Calculated properties

TiSi₂ [Fddd], free-standing (001) slab, 1.07 nm thick,, a shortest and c longest, 5 atomic planes, 5.1 ordered Cl adatoms per nm² on the top side, I ∥ [11̄0] at 300 K | DFT (r2SCAN) (remark: not checked against measurements; for the clean film: magnetic here, unlike the bulk, perhaps spuriously; for the clean film: functionals differ widely on its moments) | ratio to the clean film's ballistic conductance (along the same crystal direction): 0.910
TaP [I41md], free-standing 1.14 nm thick (001) film, 8 atomic layers, unlike faces with the top one Ta-terminated, with 9 Cl atoms/nm² adsorbed in an ordered layer on the top face, 300 K, current along the more conductive in-plane <100> axis | DFT (r2SCAN) (remark: not checked against measurements; for the clean film: magnetic here, unlike the bulk, perhaps spuriously; for the clean film: functionals differ widely on its moments) | ratio to the clean film's ballistic conductance (along the same crystal direction): 1.38
CuAl2 [I4/mcm], free-standing 1.12 nm thick (101) film, 18 atomic layers, both faces Al-terminated and cut 0.34 Å above the next Cu layer, with 4.3 F atoms/nm² adsorbed in an ordered layer on the top face, 300 K, current along [010] | RPBE on rescaled r2SCAN geometries (remark: not checked against measurements; for the clean film: partly reconstructed from the ideal cut) | ratio to the clean film's ballistic conductance (along the same crystal direction): 0.813
Co [P6₃/mmc], free-standing (0001) slab, 0.79 nm thick,, 4 atomic planes, ordered array of 9.6 H adatoms per nm² on the upper surface, at 300 K, current flow in the [112̄0] direction | r2SCAN on rescaled PBEsol geometries (remark: not checked against measurements; for the clean film: a lower magnetic state may have been missed) | ratio to the clean film's ballistic conductance (along the same crystal direction): 0.709